Calculated properties

formula & method & remark & refractive index at 633 nm \\
\hline
non-crystalline In0.55Sn0.28Zn0.17O1.555 & r2SCAN with HSE06's shift & a learned potential made the glass & 2.108 \\
amorphous Al40Sn31Zn29 oxide & r2SCAN with HSE06's shift & a learned potential made the glass & 1.885 \\